First-principles data

Q: What does r2SCAN+rVV10 give for wz-AlN:Li,V with 4.17% Li and 4.17% V as percentages of all cation sites (fully relaxed, one Al₄₄Li₂V₂N₄₈ SQS, uniform switching through the layered hexagonal (P6_3/mmc) structure) (remark: not checked against measurements)?
A: The switching barrier Eb is 167.9 meV per formula unit, the ΔE(reversed − initial), same dopant site occupancy is 5.0 meV per formula unit and the half of the polarisation reversal 2P_s along the c-axis is 133.8 μC/cm².